Simulation summary

Within PBEsol+DMFT, the (100) facet of orthorhombic WTiO4 (P2_12_12, No. 18) (4.6 Å slab) is found to have a largest lasting magnetic moment of any d shell in the paramagnetic regime of 0.041 μB and a largest instantaneous d-shell magnetic moment of 1.242 μB.
Within PBEsol+DMFT, orthorhombic Sc4MnCu3 (Pmmm, No. 47) is found to have a largest lasting magnetic moment of any d shell in the paramagnetic regime of 3.059 μB and a largest instantaneous d-shell magnetic moment of 3.301 μB.
A (0001) film of Pt3Au2 (about 12 Å thick ({111} on the underlying cubic axes), with Pd for the outermost Pt) was studied in PBEsol+DMFT, where its largest lasting magnetic moment of any d shell in the paramagnetic regime equals 0.070 μB, its largest instantaneous d-shell magnetic moment equals 0.620 μB and its mass enhancement factor equals 1.072.
tetragonal MnCuFe8Pd4Ni2 (I4/mmm, No. 139) was studied in PBEsol+DMFT, where its largest lasting magnetic moment of any d shell in the paramagnetic regime equals 2.473 μB and its largest instantaneous d-shell magnetic moment equals 2.966 μB.
The (001) facet of orthorhombic thallium manganese trichloride (Pnma, No. 62) (21.7 Å slab) was studied in PBEsol+DMFT, where its largest lasting magnetic moment of any d shell in the paramagnetic regime equals 4.877 μB and its largest instantaneous d-shell magnetic moment equals 4.889 μB.
Within PBEsol+DMFT, Ga substituting for Si in Co3Al3Si (R-3m) (1 in 4) is found to have a largest lasting magnetic moment of any d shell in the paramagnetic regime of 0.235 μB and a largest instantaneous d-shell magnetic moment of 1.312 μB.
trigonal V2PdAgS4 (P-3m1, No. 164) was studied in PBEsol+DMFT, where its largest lasting magnetic moment of any d shell in the paramagnetic regime equals 0.212 μB and its largest instantaneous d-shell magnetic moment equals 1.815 μB.
Within PBEsol+DMFT, orthorhombic Fe6GaGe (Amm2, No. 38) is found to have a largest lasting magnetic moment of any d shell in the paramagnetic regime of 1.459 μB, a largest instantaneous d-shell magnetic moment of 2.177 μB and a mass enhancement factor of 3.719.
A Si atom occupying a Ga lattice site in Ti2GaN MAX phase (1 out of 8) was studied in PBEsol+DMFT, where its largest lasting magnetic moment of any d shell in the paramagnetic regime equals 0.096 μB and its largest instantaneous d-shell magnetic moment equals 1.555 μB.
The (110) facet of cubic FeRh2In (Fm-3m, No. 225) (8.7 Å slab) was studied in PBEsol+DMFT, where its largest lasting magnetic moment of any d shell in the paramagnetic regime equals 3.024 μB and its largest instantaneous d-shell magnetic moment equals 3.143 μB.
Mn4FeGe3 (P-31m) was studied in PBEsol+DMFT, where its largest lasting magnetic moment of any d shell in the paramagnetic regime equals 3.124 μB and its largest instantaneous d-shell magnetic moment equals 3.373 μB.
trigonal V2W4CN5 (P3m1, No. 156) was studied in PBEsol+DMFT, where its largest lasting magnetic moment of any d shell in the paramagnetic regime equals 0.078 μB and its largest instantaneous d-shell magnetic moment equals 1.716 μB.
A (10-11) film of AlB2 (about 10 Å thick, with Mn for the outermost Al) was studied in PBEsol+DMFT, where its largest lasting magnetic moment of any d shell in the paramagnetic regime equals 3.034 μB and its largest instantaneous d-shell magnetic moment equals 3.321 μB.
Within PBEsol+DMFT, the (10-10) facet of trigonal Ti5Co7 (P-3m1, No. 164) (8.2 Å slab) is found to have a largest lasting magnetic moment of any d shell in the paramagnetic regime of 0.357 μB, a largest instantaneous d-shell magnetic moment of 1.684 μB and a mass enhancement factor of 1.398.
tetragonal CrIr (P4/mmm, No. 123) was studied in PBEsol+DMFT, where its largest lasting magnetic moment of any d shell in the paramagnetic regime equals 0.513 μB, its largest instantaneous d-shell magnetic moment equals 2.105 μB and its mass enhancement factor equals 1.441.
The (100) facet of tetragonal HoMn2Si2 (I4/mmm, No. 139) (3.8 Å slab) was studied in PBEsol+DMFT, where its largest lasting magnetic moment of any d shell in the paramagnetic regime equals 2.850 μB and its largest instantaneous d-shell magnetic moment equals 3.161 μB.
Within PBEsol+DMFT, Fe substituting for Mn in YMn2Si2 (I4/mmm) (1 in 10) is found to have a largest lasting magnetic moment of any d shell in the paramagnetic regime of 1.916 μB and a largest instantaneous d-shell magnetic moment of 2.579 μB.
A slab cut parallel to the (001) plane of HfTaSi (thickness t ≈ 7 Å (ordered-cell indices), Nb substitution at the outermost Hf sites) was studied in PBEsol+DMFT, where its largest lasting magnetic moment of any d shell in the paramagnetic regime equals 0.151 μB, its largest instantaneous d-shell magnetic moment equals 1.763 μB and its mass enhancement factor equals 1.113.
Ni3PdCu (Cmcm) was studied in PBEsol+DMFT, where its largest lasting magnetic moment of any d shell in the paramagnetic regime equals 0.446 μB, its largest instantaneous d-shell magnetic moment equals 1.034 μB and its mass enhancement factor equals 2.486.
Within PBEsol+DMFT, a Pb atom occupying a Ti lattice site in tetragonal TiAl3N4 (I4/mmm, No. 139) (doped with 20% lead) is found to have a largest lasting magnetic moment of any d shell in the paramagnetic regime of 0.386 μB and a largest instantaneous d-shell magnetic moment of 1.406 μB.
A slab cut parallel to the (100) plane of Li5CuO4 (thickness: approx. 10 Å, indexing: ordered cell) was studied in PBEsol+DMFT, where its largest lasting magnetic moment of any d shell in the paramagnetic regime equals 0.024 μB and its largest instantaneous d-shell magnetic moment equals 0.808 μB.
Within PBEsol+DMFT, monoclinic Mo3VS2Se6 (Pm, No. 6) is found to have a largest lasting magnetic moment of any d shell in the paramagnetic regime of 0.360 μB, a largest instantaneous d-shell magnetic moment of 1.839 μB and a mass enhancement factor of 1.267.
Within PBEsol+DMFT, the (001) surface of Cu2RhSe4 (P2/m) (5.7 Å film) is found to have a largest lasting magnetic moment of any d shell in the paramagnetic regime of 0.037 μB, a largest instantaneous d-shell magnetic moment of 1.193 μB and a mass enhancement factor of 1.018.
trigonal Nb4W2Mo3 (P-3m1, No. 164) was studied in PBEsol+DMFT, where its largest lasting magnetic moment of any d shell in the paramagnetic regime equals 0.077 μB and its largest instantaneous d-shell magnetic moment equals 1.753 μB.
Within PBEsol+DMFT, the (100) facet of tetragonal Rb2NiBr5 (I4mm, No. 107) (11.1 Å slab) is found to have a largest lasting magnetic moment of any d shell in the paramagnetic regime of 1.148 μB and a largest instantaneous d-shell magnetic moment of 1.467 μB.
Within PBEsol+DMFT, an Au atom occupying a Pd lattice site in tetragonal CoPdZn6 (P4/mmm, No. 123) (1 out of 4) is found to have a largest lasting magnetic moment of any d shell in the paramagnetic regime of 0.315 μB and a largest instantaneous d-shell magnetic moment of 1.310 μB.
La substituting for K in KNbO3 (Pm) (1 in 6) was studied in PBEsol+DMFT, where its largest lasting magnetic moment of any d shell in the paramagnetic regime equals 0.105 μB and its largest instantaneous d-shell magnetic moment equals 1.394 μB.
trigonal Ba3ZrCr2O9 (P-3m1, No. 164) was studied in PBEsol+DMFT, where its largest lasting magnetic moment of any d shell in the paramagnetic regime equals 1.917 μB and its largest instantaneous d-shell magnetic moment equals 2.368 μB.
Within PBEsol+DMFT, a Cu atom occupying a Fe lattice site in rhombohedral Ru2FeAl (R-3m, No. 166) (1 out of 8) is found to have a largest lasting magnetic moment of any d shell in the paramagnetic regime of 2.582 μB and a largest instantaneous d-shell magnetic moment of 2.823 μB.
Within PBEsol+DMFT, a (110) film of Co2AlSi (about 8 Å thick (on the ordered crystal's own axes), with In for the outermost Al) is found to have a largest lasting magnetic moment of any d shell in the paramagnetic regime of 0.320 μB, a largest instantaneous d-shell magnetic moment of 1.371 μB and a mass enhancement factor of 1.565.
A neutral N monovacancy (site 1 of 4) in tetragonal V3W3N4 (P4mm, No. 99) (40-site supercell) was studied in PBEsol+DMFT, where its largest lasting magnetic moment of any d shell in the paramagnetic regime equals 0.223 μB and its largest instantaneous d-shell magnetic moment equals 1.779 μB.
A Be atom occupying a Ni lattice site in spinel nickel orthogermanate (1 out of 8) was studied in PBEsol+DMFT, where its largest lasting magnetic moment of any d shell in the paramagnetic regime equals 1.876 μB and its largest instantaneous d-shell magnetic moment equals 1.909 μB.